DFT results

Formula, Symmetry, Case, Functional, Remark, Result
Zn4Fe3, I4/mmm, -, DFT (r2SCAN), -, average atomic basin volume of iron from Bader analysis 12.5 Å^3; average atomic basin volume of zinc from Bader analysis 13.2 Å^3
K2Cu(C2O4)2·4H2O, P21/c, -, r2SCAN+rVV10, -, spontaneous magnetization 0.041 T
Ru3Ti2As2, R3m, -, r2SCAN shifted to the HSE06 gap, -, computed E_onset − Eg 0.15 eV; direct-transition absorption onset at α = 10 × 10⁴ cm⁻¹ 1.66 eV; 589 nm absorption coefficient due to k-conserving transitions 51 per μm; η_max of an ideal 0.5 μm thick solar cell (direct transitions only) 25.7 %
Ac2ZnCoO6, R-3, -, r2SCAN+U, -, electron DOS effective mass 0.74 m₀; Nc at 300 K 1.6e+19 per cm³; energy separation to the next conduction band of the same spin 0.50 eV; effective mass (holes) 1.2 m₀; hole DOS effective mass 6.5 m₀; effective density of states at the valence band edge at 300 K 4.1e+20 per cm³
Y2CrAuC, P4/mmm, -, DFT (r2SCAN), -, magnetic moment 0.5 μ_B/atom
SnCa2SrSe4, P2/m, Mössbauer hyperfine parameters of 119Sn, r2SCAN+rVV10, -, Sn Mössbauer isomer shift with respect to CaSnO3 or SnO2 4.01 mm/s; ΔEQ(Sn) -0.03 mm/s; tin electric field gradient (Vzz) 0.31 ×10²¹ V/m²; asymmetry parameter of the electric field gradient at Sn 0.37
Al3PrBr12, P3121, -, r2SCAN+rVV10, -, electron DOS effective mass 17 m₀; Nc at 300 K 1.7e+21 per cm³; energy of the next conduction band above the lowest one 0.00 eV; hole DOS effective mass 14 m₀; effective density of states at the valence band edge at 300 K 1.3e+21 per cm³; ΔE(VB1–VB2) 0.00 eV
Y8Ge3AsTe4, R-3m, -, r2SCAN+rVV10, -, ρ × λ (worst axis) 50.9 ×10⁻¹⁶ Ω m²
CoMnGe, P3m1, -, DFT (r2SCAN), -, ρ × λ (worst axis) 121 ×10⁻¹⁶ Ω m²
NiTiZr4, P4/mcc, -, DFT (r2SCAN), -, magnetic moment 0.2 μ_B/atom
LiHCl2, Cm, -, r2SCAN with spin–orbit coupling, -, VB spin splitting 0.00 meV; linear-in-k valence-band spin-splitting parameter 0.07 eV Å; energy separation of the spin-split conduction bands 0.00 meV
Ca3Pd7Sb4, C2/m, -, DFT (r2SCAN), -, Pd 4d orbital occupancy per atom 9.4; centroid of the occupied Pd 4d PDOS (EF = 0) -3.03 eV; Sb 5s orbital occupancy per atom 1.6; centroid of the occupied Sb 5s PDOS (EF = 0) -9.94 eV; Sb 5p orbital occupancy per atom 3.8; centroid of the occupied Sb 5p PDOS (EF = 0) -3.41 eV
Ti5KSe8, C2/m, -, DFT (r2SCAN), -, formation energy per atom -1.4 eV/atom
Pd5YLaSi2, P4/mmm, -, DFT (r2SCAN), -, average atomic basin volume of lanthanum from Bader analysis 18.4 Å^3; average atomic basin volume of yttrium from Bader analysis 15.0 Å^3; average atomic basin volume of palladium from Bader analysis 19.3 Å^3; average atomic basin volume of silicon from Bader analysis 15.1 Å^3
GaIn2Ti5, I4/mmm, -, DFT (r2SCAN), "metallic, and in good metals electrons carry most of the heat", "Pugh ratio (K/G) 1.86; longitudinal sound velocity 5.39 km/s; transverse acoustic velocity 3.02 km/s; vm 3.36 km/s; T_Debye 383 K; κL,min 0.93 W m-1 K-1"
Cu3Ni2Eu, P6/mmm, -, DFT (r2SCAN), -, average atomic basin volume of europium from Bader analysis 17.7 Å^3; average atomic basin volume of nickel from Bader analysis 13.3 Å^3; average atomic basin volume of copper from Bader analysis 13.9 Å^3